First-principles data

CuMgMnGaO4 (I-4) (start: HSE06) was studied in DFT (HSE06), where its HSE06 starting-point band gap for G0W0 equals 1.45 eV. CsCuPoTe3 (P2_12_12_1) was studied in r2SCAN+rVV10, where its formation energy per atom equals -0.39 eV per atom.